c-In2O3, Ir dopant on an In site, at the In site with 6 O neighbors (average distance 2.18 Å), spin moment 1 μB in the +1 charge state and 0 μB in the 0 charge state; DFT-HSE06 (remark: the host also self-traps holes; such energies were too low in their lab check); vertical emission energy for radiative hole capture at charge state 0 1.43 eV
cubic diamond (C), Mg at a substitutional site neighboring an interstitial H atom, net magnetization 1 μB (q = 0), 0 μB (q = -1); DFT-r2SCAN (remark: such energies were too low in their lab check); vertical optical emission energy, conduction band to defect, charge 0 before capture 2.60 eV; vertical optical ionization energy, electron to the conduction band, initial charge state -1 2.79 eV; vertical emission energy for radiative hole capture at charge state -1 1.57 eV; vertical absorption energy for exciting a valence band electron to the defect at charge 0 1.75 eV
monoclinic HfO2, C dopant on an O site neighboring a Sn dopant on a Hf site, 4-coordinate O site, mean O–Hf bond length 2.20 Å, spin-only moments 2 μB (charge 0) and 1 μB (charge -1), charge 0 in a higher-lying local minimum; HISS (remark: one charge is never the lowest (negative U); such values missed their lab check); vertical optical emission energy, conduction band to defect, charge 0 before capture 2.19 eV; vertical optical ionization energy, electron to the conduction band, initial charge state -1 4.35 eV
alpha-quartz SiO2 [P3221], S on O's site next to Sn on Si's site, net spin 1 μB at charge +3 and 0 μB at charge +2, in a metastable form at charge +3; DD-r²SCAN (remark: it has rearranged away from the named sites; one charge is never the lowest (negative U); an unsure charge correction; such values missed their lab check); vertical optical emission energy, conduction band to defect, charge +3 before capture 7.41 eV; vertical optical ionization energy, electron to the conduction band, initial charge state +2 10.09 eV; vertical emission energy for radiative hole capture at charge state +2 0.49 eV; vertical absorption energy for exciting a valence band electron to the defect at charge +3 3.18 eV
β-Si3N4 [P63/m], Mg on Si's site next to Si on N's site, on the N site with 3 Si neighbours at a mean 1.74 Å, net spin 0 μB at charge +3 and 1 μB at charge +2; HISS (remark: it has rearranged away from the named sites; such values missed their lab check); vertical optical emission energy, conduction band to defect, charge +3 before capture 2.48 eV; vertical optical ionization energy, electron to the conduction band, initial charge state +2 4.79 eV; vertical emission energy for radiative hole capture at charge state +2 1.84 eV; vertical absorption energy for exciting a valence band electron to the defect at charge +3 4.14 eV
cubic Sc2O3 [Ia-3], N on O's site, net spin 2 μB at charge +3 and 1 μB at charge +2; HISS (remark: one charge is never the lowest (negative U); such values missed their lab check); vertical optical emission energy, conduction band to defect, charge +3 before capture 3.52 eV; vertical optical ionization energy, electron to the conduction band, initial charge state +2 6.50 eV; vertical emission energy for radiative hole capture at charge state +2 0.16 eV; vertical absorption energy for exciting a valence band electron to the defect at charge +3 3.13 eV
Si2N2O [Cmc2_1], Mn dopant on a Si site, net magnetization 2 μB (q = +1), 3 μB (q = 0); DD-r²SCAN (remark: such values missed their lab check); vertical optical emission energy, conduction band to defect, charge +1 before capture 5.66 eV; vertical optical ionization energy, electron to the conduction band, initial charge state 0 7.68 eV; vertical emission energy for radiative hole capture at charge state 0 0.37 eV; vertical absorption energy for exciting a valence band electron to the defect at charge +1 2.39 eV
ordered Hf0.5Zr0.5O2 [Pc], Si dopant on a Hf site, overall spin moment 0 μB when the defect charge is 0, 1 μB when it is -1, metastable arrangement when it is -1; DFT-r2SCAN (remark: it has rearranged away from the named sites; the host also self-traps holes; such energies were too low in their lab check); vertical emission energy for radiative hole capture at charge state -1 3.43 eV
β-Ga2O3 [C2/m], Se on O's site, on the O site with 4 Ga neighbours at a mean 2.01 Å, net spin 0 μB at charge +6 and 1 μB at charge +5; HISS (remark: it has rearranged away from the named sites; one charge is never the lowest (negative U); an unsure charge correction; such values missed their lab check); vertical optical emission energy, conduction band to defect, charge +6 before capture 1.17 eV
zinc-blende BAs, Fe dopant on a B site, net magnetization 5 μB (q = 0), 4 μB (q = -1); DFT-r2SCAN (remark: the spin is unsure; such energies were too low in their lab check); vertical optical emission energy, conduction band to defect, charge 0 before capture 0.87 eV; vertical optical ionization energy, electron to the conduction band, initial charge state -1 0.97 eV; vertical emission energy for radiative hole capture at charge state -1 0.40 eV; vertical absorption energy for exciting a valence band electron to the defect at charge 0 0.51 eV
wurtzite GaN [P63mc], Mn on Ga's site next to S on N's site, net spin 4 μB at charge +1 and 5 μB at charge 0, in a metastable form at charge +1; DFT-HSE06 (remark: such energies were too low in their lab check); vertical optical emission energy, conduction band to defect, charge +1 before capture 1.30 eV; vertical optical ionization energy, electron to the conduction band, initial charge state 0 2.70 eV; vertical emission energy for radiative hole capture at charge state 0 0.51 eV; vertical absorption energy for exciting a valence band electron to the defect at charge +1 1.91 eV
HfSiO4 [I41/amd], Ni on Hf's site, net spin 2 μB at charge 0 and 3 μB at charge -1; DFT-HSE06 (remark: such energies were too low in their lab check); vertical optical emission energy, conduction band to defect, charge 0 before capture 1.00 eV; vertical absorption energy for exciting a valence band electron to the defect at charge 0 6.25 eV
AlN, Pd dopant on an Al site, net magnetization 1 μB (q = -2), 0 μB (q = -3); HISS (remark: such values missed their lab check); vertical optical emission energy, conduction band to defect, charge -2 before capture 0.59 eV; vertical optical ionization energy, electron to the conduction band, initial charge state -3 2.40 eV; vertical emission energy for radiative hole capture at charge state -3 4.22 eV; vertical absorption energy for exciting a valence band electron to the defect at charge -2 6.02 eV
monoclinic ZrO2, Cl dopant on an O site, at the O site with 3 Zr neighbors (average distance 2.09 Å), spin moment 1 μB in the +2 charge state and 0 μB in the +1 charge state; DFT-r2SCAN (remark: one charge is never the lowest (negative U); one charge would lose its carrier to a band; such energies were too low in their lab check); vertical optical emission energy, conduction band to defect, charge +2 before capture 3.34 eV
rutile GeO2 [P42/mnm], Hg on Ge's site, net spin 1 μB at charge -1 and 0 μB at charge -2; HISS (remark: such values missed their lab check); vertical optical emission energy, conduction band to defect, charge -1 before capture 1.03 eV; vertical optical ionization energy, electron to the conduction band, initial charge state -2 3.16 eV; vertical emission energy for radiative hole capture at charge state -2 1.88 eV; vertical absorption energy for exciting a valence band electron to the defect at charge -1 4.01 eV
InP, Sb dopant on an In site, net magnetization 0 μB (q = +2), 1 μB (q = +1); DFT-HSE06 (remark: such energies were too low in their lab check); vertical optical emission energy, conduction band to defect, charge +2 before capture 0.22 eV; vertical optical ionization energy, electron to the conduction band, initial charge state +1 0.76 eV; vertical emission energy for radiative hole capture at charge state +1 0.59 eV; vertical absorption energy for exciting a valence band electron to the defect at charge +2 1.13 eV
A-La2O3, C dopant on an O site, overall spin moment 1 μB when the defect charge is +1, 2 μB when it is 0, metastable arrangement when it is 0; DFT-HSE06 (remark: one charge is never the lowest (negative U); the host also self-traps holes; such energies were too low in their lab check); vertical emission energy for radiative hole capture at charge state 0 3.27 eV
zinc-blende GaAs [F-43m], Ta on Ga's site, net spin 0 μB at charge +2 and 1 μB at charge +1; DFT-r2SCAN (remark: such energies were too low in their lab check); vertical optical emission energy, conduction band to defect, charge +2 before capture 0.81 eV; vertical absorption energy for exciting a valence band electron to the defect at charge +2 0.15 eV
rutile TiO2 [P42/mnm], Rh on Ti's site, net spin 2 μB at charge +1 and 1 μB at charge 0, in a metastable form at charge +1 and 0; DFT-r2SCAN (remark: depends on the cell's size; such energies were too low in their lab check); vertical optical emission energy, conduction band to defect, charge +1 before capture 1.22 eV
zinc-blende GaP [F-43m], interstitial P, net spin 0 μB at charge +1 and 1 μB at charge 0, in a metastable form at charge +1; DFT-r2SCAN (remark: such energies were too low in their lab check); vertical optical emission energy, conduction band to defect, charge +1 before capture 1.44 eV; vertical absorption energy for exciting a valence band electron to the defect at charge +1 0.41 eV
4H-SiC, P dopant on a Si site neighboring a Si vacancy, one Si(h) and one Si(k) site, total magnetic moment 3 μB in charge state 0 and 2 μB in charge state -1, metastable configuration for charge 0; DFT-HSE06 (remark: such energies were too low in their lab check); vertical optical emission energy, conduction band to defect, charge 0 before capture 1.17 eV; vertical optical ionization energy, electron to the conduction band, initial charge state -1 1.74 eV; vertical emission energy for radiative hole capture at charge state -1 1.40 eV; vertical absorption energy for exciting a valence band electron to the defect at charge 0 1.97 eV
alpha-Al2O3, interstitial W atom, net magnetization 0 μB (q = +4), 1 μB (q = +3); DD-r²SCAN (remark: the same atoms are lower as another defect; a lower electronic state was found; one charge is never the lowest (negative U); the spin is unsure; it has rearranged away from the named sites; such values missed their lab check); vertical optical emission energy, conduction band to defect, charge +4 before capture 4.91 eV; vertical optical ionization energy, electron to the conduction band, initial charge state +3 7.50 eV; vertical emission energy for radiative hole capture at charge state +3 2.65 eV; vertical absorption energy for exciting a valence band electron to the defect at charge +4 5.23 eV
bixbyite Y2O3, Bi dopant on an Y site, at the Y site with 6 O neighbors (average distance 2.28 Å), spin moment 1 μB in the +1 charge state and 0 μB in the 0 charge state; DFT-HSE06 (remark: one charge is never the lowest (negative U); such energies were too low in their lab check); vertical optical emission energy, conduction band to defect, charge +1 before capture 2.92 eV; vertical optical ionization energy, electron to the conduction band, initial charge state 0 4.99 eV
rutile SnO2 [P4_2/mnm], Fe dopant on a Sn site, net magnetization 4 μB (q = 0), 5 μB (q = -1); DD-r²SCAN (remark: such values missed their lab check); vertical optical emission energy, conduction band to defect, charge 0 before capture 1.84 eV; vertical optical ionization energy, electron to the conduction band, initial charge state -1 3.64 eV; vertical emission energy for radiative hole capture at charge state -1 0.35 eV; vertical absorption energy for exciting a valence band electron to the defect at charge 0 2.15 eV